HSE06 on r2SCAN geometries predicts that the recoil ejection of SiH2 from the surface of initially bare Si(100), with buckled dimers (p(2×2)), then modified (added H: 10.2 per nm²) (kick along the outward normal to the group SiH2 as a whole, which has 2 Si-Si bonds to the surface and whose Si lies 1.27 Å below the highest atom, 1.18 nm² cell at 0 K) (remark: the same calculation in r2SCAN missed its lab check on differences between elements' cohesive energies) has an energy to remove a neutral SiH$_2$ fragment to infinity without any relaxation of 5.07 eV. r2SCAN meta-GGA gives the O atom (of those within 4 Å) whose 1s level changes most at interstitial H (charge -1) in non-crystalline Ga$_2$O$_3$ (remark: such values missed their lab check; a learned potential made the glass; some sites aren't minima in HSE06; some sites include a lasting rearrangement of the glass; most sites probably have a lower form) a 16-site mean of the magnitude of C_Q = eQV_zz/h for O-17 of 4.49 MHz, a smallest absolute ¹⁷O quadrupole coupling constant C_Q among 16 sites of 2.36 MHz, an unsigned ¹⁷O QCC (C_Q), max. over 16 sites of 6.23 MHz and a standard deviation (1σ) of the magnitude of the ¹⁷O quadrupolar coupling constant C_Q over 16 sites of 1.06 MHz. PBE0-D3(BJ)//ωB97X-D3(BJ) predicts that the gas-phase dissociative ionization e⁻ + TaO(NH2) → Ta(NH2) + O⁺ + 2 e⁻ (remark: not checked against measurements) has a thermochemical onset at 0 K of 21.73 eV. rev-vdW-DF2 gives Ru(CH2CHCCH2)(PhEt) adsorbed on Ru(10-15) (PhEt: ethylbenzene) (remark: this method missed its lab check; some starts fell apart, so it may be short-lived) a formation energy relative to Ru(s), CH$_4$(g) and H$_2$(g) of 7.76 eV. r2SCAN with HSE06 band edges predicts that the point defect Y$_{Zn}$ in ordered inverse spinel zinc orthostannate [P4$_1$22, #91] (4c site, 4-fold coordinated by oxygen, average site–O distance 1.99 Å) (remark: a further charge may be stable; this method missed its lab check) has a most positive thermodynamically stable charge state of 1 e and a lowest stable defect charge state of 0.00 e. binary-encounter-Bethe (BEB) theory on Hartree-Fock orbitals with an ωB97M-V threshold gives gaseous OF2 (name: oxygen difluoride) a maximum total ionisation cross section by electron impact of 3.55 Å². PBE0-D3(BJ)//ωB97X-D3(BJ) gives the gas-phase dissociative electron attachment e⁻ + MgCpBr → MgBr + Cp⁻ (remark: not checked against measurements) a thermochemical onset at 0 K of 1.73 eV. ωB97M-V/C-PCM//B3LYP-D4 gives the aqueous cleavage of the Si-C bond of Si(OH)3-CH2SiH3 (a cluster model of SiC or SiCO) by water (helped by NH3) (microsolvated by 3 extra waters, 1 mol/L etchant, associative route) (remark: this method missed its lab check) an overall free-energy barrier ΔG‡ (25 °C, largest climb from the reactants or any earlier minimum) of 135.5 kJ/mol and a per-bond log10 TST rate (rate in s⁻¹) for 1 M etchant at T = 25 °C of -10.9. rev-vdW-DF2 gives CN adsorbed on Rh(111) precovered with 6.0 N per nm² (1.01 nm² cell) (remark: the layer has a lower arrangement that the search missed) a net Bader charge of the adsorbate of -0.47 e, a ΔWF on adsorption of 0.37 eV and an upper end of the adsorbate's harmonic vibrational spectrum of 1891 cm^-1. r2SCAN + T-matrix and Boltzmann transport gives P on Si's site in 4H-SiC [P63mc] (4H polytype, quasi-cubic (k) Si site, charge +1, no free-carrier scattering, 1e20 defects/cm³) (remark: this method missed its lab check on dopants that give free carriers; the defect's scattering is probably a little low) a mean defect-induced phonon scattering rate at 2 THz of 0.0038 ns⁻¹, a mean defect-induced phonon scattering rate at 3 THz of 0.020 ns⁻¹, a mean defect-induced phonon scattering rate at 4 THz of 0.066 ns⁻¹, a mean defect-induced phonon scattering rate at 6 THz of 0.45 ns⁻¹, a mean defect-induced phonon scattering rate at 8 THz of 2.5 ns⁻¹ and a mean defect-induced phonon scattering rate at 12 THz of 5.4 ns⁻¹. collision-limit rate theory on PBE0-D3(BJ)//ωB97X-D3(BJ) (ωB97X-V for some structures) predicts that the protonolysis reaction MoCl$_5$(g) + HCOOH(g) → Mo(HCOO)Cl$_4$(g) + HCl(g) (remark: the same calculation in ωB97M-V missed its lab check on rates; no saddle was found, and the real rate may be far lower) has a log10 of an upper limit on the rate constant (cm³ molecule⁻¹ s⁻¹) at 100 °C in the high-pressure limit of -10.9, a log10 of an upper limit on the rate constant (cm³ molecule⁻¹ s⁻¹) at 200 °C in the high-pressure limit of -10.8, a log10 of an upper limit on the rate constant (cm³ molecule⁻¹ s⁻¹) at 300 °C in the high-pressure limit of -10.8 and a log10 of an upper limit on the rate constant (cm³ molecule⁻¹ s⁻¹) at 400 °C in the high-pressure limit of -10.7. HSE06 hybrid DFT predicts that Pca2₁ ZrO$_2$ with an uncompensated oxygen-vacancy concentration of 3.12% of the O sublattice (mechanically free, Zr$_{32}$O$_{62}$ cell, monodomain, long axis as 1, polarization as 3, sign of P taken from the fluorite reference) (remark: not checked against measurements) has a stiffness matrix element C44 of 89 GPa, a stiffness matrix element C55 of 84 GPa and a stiffness matrix element C66 of 123 GPa. r2SCAN-D4//ωB97X-D3(BJ) predicts that the gas-phase dissociative ionization e⁻ + TiMeCl2 → TiCl2 + CH3⁺ + 2 e⁻ (remark: not checked against measurements) has a thermochemical onset at 0 K of 12.66 eV. RPBE//rev-vdW-DF2 gives CH$_3$C(O)$_2$CHC(CH$_3$)O/Co(0001) (remark: the same calculation in rev-vdW-DF2 missed its lab check) a formation energy relative to CH$_4$(g), H$_2$O(g) and H$_2$(g) of 7.60 eV. HSE06 hybrid DFT predicts that Si-substituted wurtzite GaN (cation-site fraction 18.8%) with compensating cation vacancies (cation-site fraction 6.25%) (fully relaxed, single Ga$_{36}$Si$_9$N$_{48}$ SQS) (remark: not checked against measurements) has an electromechanical coupling coefficient k_t² of 1.8 %. r2SCAN+rVV10//rev-vdW-DF2 gives Co(Me-amd) adsorbed on Si-terminated CoSi2(111) (Me-amd: N,N'-dimethylacetamidinate) (remark: the same calculation in rev-vdW-DF2 missed its lab check) a reaction energy to form it from solid cobalt and gaseous CH$_4$, NH$_3$ and H$_2$ of 3.11 eV. r2SCAN+rVV10 gives a single Cu adatom at a close-packed step, with W in every second site of its edge, of Cu(100) (remark: the added element's arrangement is assumed) a relative energy of the lower-edge step site (terrace = 0) of -0.565 eV. B2GP-PLYP-D3(BJ)//ωB97X-D3(BJ) predicts that the gas-phase dissociative ionization e⁻ + TaO(NH2)2 → Ta(NH2)2 + O⁺ + 2 e⁻ (remark: not checked against measurements) has a thermochemical onset at 0 K of 22.02 eV. HSE06 hybrid DFT predicts that the point defect Sn$_{Zn}$ in wurtzite zinc oxide [P6$_3$mc, #186] (charge +1, spin 1/2, about C3v symmetry, nucleus: Zn with 4 O at 1.95 to 2.04 Å, 3.31 Å from the atom with the most spin, mean of 3 alike) (remark: probably depends on the cell's size; the isotropic part lacks core polarization) has a zinc-67 hyperfine interaction along the principal axis of weakest coupling of 16.4 MHz, a zinc-67 hyperfine interaction along the principal axis of intermediate coupling strength of 16.4 MHz and a principal component of A(⁶⁷Zn) with the largest absolute value of 17.2 MHz. PBEsol (partly with r2SCAN force constants) + T-matrix and Boltzmann transport predicts that the point defect Ca$_{Ga}$ in indium gallium zinc oxide [R3m, #160] (ordered structure, charge state -1, phonon-carrier scattering neglected, directionally averaged) (remark: the same calculation in r2SCAN missed its lab check on dopants that give free carriers; the defect's scattering is probably a little low; the real, disordered material conducts heat much less well) has a defect concentration for a 10% reduction in lattice thermal conductivity at 300 K of 9.6e+19 per cm³. harmonic transition-state theory on rev-vdW-DF2 gives the reaction Al(N(CH3)2)(hfac)* → Al(N(CH3)2)* + hfac* on Al-terminated θ-CuAl2(001) (hfac: hexafluoroacetylacetonate) (remark: this method missed its lab check on barriers; the barrier may be too low, as DFT didn't follow the whole path; the barrier may be far too high, as the path may not begin at the reactant's lowest pose) a log10 of the forward rate constant in s⁻¹ at 200 °C of 2.3, a log10 of the forward rate constant in s⁻¹ at 300 °C of 4.2 and a log10 of the forward rate constant in s⁻¹ at 400 °C of 5.5. rev-vdW-DF2 gives OH adsorbed on Al/Co-terminated CoAl(110) (0.91 nm² of surface per periodic cell) (remark: not checked against measurements; lies above a mixture of thinner and denser layers in rev-vdW-DF2) a mean energy of formation per adsorbate from H$_2$O(g) and H$_2$(g) at 6.6 per nm² of -0.88 eV and a mean energy of formation per adsorbate from H$_2$O(g) and H$_2$(g) at 8.8 per nm² of -0.87 eV. r2SCAN+rVV10 gives the reaction O-H* + AlMe3 → O-AlMe2* + CH4 (first ligand exchange) on hydroxylated anatase TiO$_2$(001) surface with a terminal OH density of 4.7 nm⁻² (cell cross-section 1.28 nm² parallel to the surface) (remark: not checked against measurements) an E$_{ads}$ of the unreacted molecule (negative = bound) of -1.40 eV and a ΔE$_{rxn}$ from the separated reactants to the separated products, at the most favourable site found of -3.01 eV. HSE06-D3//r2SCAN+rVV10 predicts that trifluoroacetylacetone (enol) adsorbed on β-Si3N4(0001) with 6.0 NH2 and 6.0 NH per nm² (coverage 0.67 per nm², intact) (remark: not checked against measurements; at best metastable, as a reacted form is lower in r2SCAN+rVV10) has a ΔE$_{ads}$ (negative means binding) of -0.56 eV. r2SCAN meta-GGA predicts that w-Zn$_{0.67}$Mg$_{0.33}$O with 4.17% S on the anion sublattice (fully relaxed, single Zn$_{32}$Mg$_{16}$O$_{46}$S$_2$ SQS) (remark: not checked against measurements) has an electromechanical coupling coefficient k_t² of 11.7 %. r2SCAN+rVV10 gives the reaction Zr(py)* + 4 F* → Zr vacancy + ZrF4(py)(g) (py = pyridine) at a top Zr atom (originally bonded to 6 F) on β-ZrF4(-111) (1.80 nm² cell) (remark: not checked against measurements; a state may be metastable) an energy required for desorption of the etch product of 2.91 eV. transition-state theory on rev-vdW-DF2//r2SCAN+rVV10 predicts that bis(cyclopentadienyl)dihydridomolybdenum adsorbed on a full inhibitor layer of (dimethylamino)trimethylsilane (bound by SiMe3(NMe2) + H* → SiC3H9* + C2H7N; 2.7 per nm²) on amorphous Al$_2$O$_3$ with 7.2 OH per 100 Å² of surface (1.11 nm² periodic slab, gas held at 10 Pa) (remark: not checked against measurements; one patch of a glass that a learned potential made; the slab has a lower form; with estimated vibrations) has a log10(equilibrium coverage) of the molecularly adsorbed species at 250 °C, as a fraction of sites and with reactions neglected of -8.3. r2SCAN + SOC + Boltzmann transport with a constant mean free path gives La$_3$Pt$_4$ [R-3, #148] (r2SCAN-relaxed structure) (remark: not checked against measurements) a transverse Lorentz-force magnetoresistance Δρ/ρ (mean over three axes, B × MFP = 100 T nm) of 2.9 %, a transverse Lorentz-force magnetoresistance Δρ/ρ (mean over three axes, B × MFP = 1000 T nm) of 85 %, a longitudinal orbital magnetoresistance Δρ/ρ at Bℓ = 100 T nm, averaged over three axes of 1.6 % and a longitudinal orbital magnetoresistance Δρ/ρ at Bℓ = 1000 T nm, averaged over three axes of 34 %. r2SCAN + Boltzmann transport gives Ru$_2$NbAl [Fm-3m, #225] (remark: this method missed its lab check; it has a gap in HSE06, so may be no metal) a phonon-limited electrical resistivity at 295 K of 48.8 μΩ·cm, a phonon-limited electrical resistivity at 373 K of 58.8 μΩ·cm and a phonon-limited electrical resistivity at 673 K of 83.8 μΩ·cm. RPBE gives the jump of one matrix silicon atom into an adjacent vacant silicon site in lutetium monosilicide [Cmcm, #63] (jump vector (0, 0, -1) in fractional coordinates, jump length 3.75 Å) (remark: not checked against measurements) an energy barrier E$_b$ of 3.19 eV. r2SCAN+rVV10 predicts that one N2 molecule in a-Si:H with 10 at.% H (H$_{12}$Si$_{108}$ model) (static structure, most stable location in one simulation box, center-to-nearest-atom distance in undisturbed glass: 2.22 Å, shortest contact: N···H 2.42 Å) (remark: a learned potential made the glass; for the intact gas, which may also react with the glass) has a maximum guest harmonic frequency in the frozen-host approximation of 2440 cm^-1, a 2nd highest harmonic frequency of the guest (host atoms fixed) of 190 cm^-1, a guest harm. vib. freq. (3rd highest, glass fixed) of 180 cm^-1, a 4th highest harmonic frequency from the guest-only partial Hessian of 140 cm^-1, a 5th highest harmonic frequency from the guest-only partial Hessian of 110 cm^-1 and a 6th highest harmonic frequency from the guest-only partial Hessian of 90 cm^-1. HSE06-D3//r2SCAN+rVV10 gives HCl adsorbed on GaN(10-10), with one F on each top Ga and one H on each top N (coverage 1.01 per nm², reacted: split into Cl (on Ga) and HF (with F from the surface, unbound), 1 Cl-H bond opened) (remark: not checked against measurements; other products may be lower) an E$_{ads}$ for reactive adsorption from the gas phase (negative if exothermic) of -0.96 eV.